{"compound": "cubic KNaSbNbO6", "space_group": "F-43m, No. 216", "method": "GW (G0W0 from PBE)", "computed direct gap Eg,dir [eV]": 3.837}
{"compound": "CuPt-ordered InGaAs2", "space_group": "R3m", "system": "-0.5% biaxial strain in the (0001) plane", "method": "DFT (PBEsol)", "cell volume per atom [A^3/atom]": 25}
{"compound": "monoclinic InGaSTe", "space_group": "Pm, No. 6", "method": "DFT (PBE)", "minimum distance from Ga to its nearest neighbors [Å]": 2.386, "longest Ga–X distance (X = first-shell neighbor) [Å]": 2.693}
{"compound": "monoclinic SiGe", "space_group": "Cm, No. 8", "system": "uniaxial strain ε = +1.5% along [100]", "method": "GFN1-xTB (tight binding)", "E_strain [meV/atom]": 1.946, "σ (uniaxial, tension positive) [GPa]": 1.683}